Computed values

* otherwise clean pseudomorphic Si₀.₅Ge₀.₅(001)-2×1 on Si (−2.0% in-plane strain), reaction SiCl3* → SiCl2* + Cl* (decomposition of an adsorbed fragment; the group's Cl moves to a surface Si atom that is two bonds from its site, and its Si atom bonds to a surface Ge atom that is two bonds from its site) at the two atoms of one dimer (Si-SiCl3 and Si-Cl), periodic surface cell, 2.36 nm²: r2SCAN+rVV10 (remark: not checked against measurements; one random arrangement of the alloy; the reference surface relaxed to a lower form) reaction energy to the product at the most stable site found -0.49 eV
* O at the symmetric (112̄2)[11̄00] tilt GB in Ru (hcp), interstitially segregated, 1.06 solute atoms per square nanometre: r2SCAN d_min(O-Ru) 1.96 Å, Bader partial charge on the O solute -1.03 e, dilation normal to the GB plane relative to the clean GB 0.05 Å
* Hf(OEt)4 adsorbed on bare Co(0001), coverage 0.68 per nm², intact: rev-vdW-DF2 (remark: the same calculation in r2SCAN+rVV10 missed its lab check; counts from the monomer, though the vapour can be largely dimers) adsorption energy (negative if bound) -1.86 eV
* 5-layer stack of WSe2 in AbA BcB CbC BcB CbC stacking, atomic planes listed from the bottom, A/B/C for anions and a/b/c for cations: rev-vdW-DF2 (remark: not checked against measurements) average electrostatic potential at the atoms of layer 2 relative to those of layer 1 (layers numbered from the bottom) -41.9 mV, average electrostatic potential at the atoms of layer 3 relative to those of layer 2 (layers numbered from the bottom) -1.0 mV, average electrostatic potential at the atoms of layer 4 relative to those of layer 3 (layers numbered from the bottom) -0.1 mV, average electrostatic potential at the atoms of layer 5 relative to those of layer 4 (layers numbered from the bottom) -9.7 mV